Simulation summary

Calculations on tetragonal ordered Hf0.5Zr0.5O2 in I41/a with r²SCAN yield a ΔE relative to Pban of 0.290 meV per atom.